Simulation summary

r²SCAN gives S substituting for Si at the (113) twin boundary in C54 TiSi2 (2.79 solute atoms per nm², with a the shortest axis and c the longest) (remark: the solute changed the boundary's structure) a closest S-Ti approach of 2.32 Å, a closest S-Si approach of 2.50 Å, a Bader charge of the S solute of -1.35 e and a normal expansion relative to the clean grain boundary of 0.00 Å. r²SCAN predicts that interstitial S in TiAl [P4/mmm] (most stable site, S next to 4 Ti and 2 Al) (remark: run without spin, though r2SCAN would give the crystal moments) has a d_min(S-Ti) of 2.24 Å, a d_min(S-Al) of 2.29 Å and a shortest distance from S to any Ti site of the undistorted host lattice of 1.99 Å.